Calculated properties

Within r2SCAN meta-GGA, Mg2MnPt9 [P4/mmm] is found to have a bulk modulus of 212 GPa.